{"compound": "Ge2Sb2S5", "system": "nanosheet", "method": "r2SCAN", "unit-cell edge length a [Å]": 3.861, "mean NN distance [Å]": 2.678, "vertical height h between the lowest and highest atoms [Å]": 12.71}
{"compound": "BiNbSi2", "space_group": "P63mc", "method": "PBE", "average DOS within approximately ±0.2 eV of the Fermi level [states/eV per atom]": 0.458}
{"compound": "Sr3Ti2PbO9", "space_group": "P4/mmm", "method": "SevenNet-l3i5 (machine-learned potential)", "atomic volume [Å^3/atom]": 13.4}
{"compound": "In2GaPAs2", "space_group": "P-4m2", "system": "under biaxial strain of -1% in the (001) plane", "method": "PBEsol", "strain energy [meV/atom]": 1.469, "mean in-plane stress σ∥ (positive = tensile) [GPa]": -0.913}
{"compound": "ordered Ga0.5Al1.5S3", "space_group": "R-3", "method": "PBEsol", "directionally averaged hole effective mass (harmonic mean) [m0]": 0.690}
{"compound": "ordered Hf0.5Zr0.5Cr2N3", "space_group": "P3m1", "method": "PBEsol", "magnetic moment per atom [μ_B/atom]": 0.78}
{"compound": "HgNi2As2O8", "space_group": "Fddd", "method": "PBE+U", "unit-cell edge length a [Å]": 6.744, "cell parameter along the b axis [Å]": 12.72, "cell parameter along the c axis [Å]": 16.20}
{"compound": "IrOS", "space_group": "P3m1", "method": "rev-vdW-DF2", "average DOS within approximately ±0.2 eV of the Fermi level [states/eV per atom]": 0.966, "mean Fermi velocity ⟨vF⟩ [10⁵ m/s]": 2.104}